Simulation summary

Formula	Space group	Functional	Width of the fully spin-polarized energy window below the VBM [eV]	Energy separation between the spin-up and spin-down conduction band minima [eV]
FeCuLa₂O₆	R3̄, No. 148	r²SCAN+U	0.58	1.70